First-principles data

Formula  Space group  Method  μ_orb of V (spins ∥ c) [μ_B]  Orbital moment μL of V for spins parallel to the a axis [μ_B]
VCo6Ga  P4/mmm, #123  r²SCAN with spin–orbit coupling  -0.019  -0.016